crystal; space group; functional; volume [Å³/atom]
CrFeCoGe; Imm2; r²SCAN; 11.8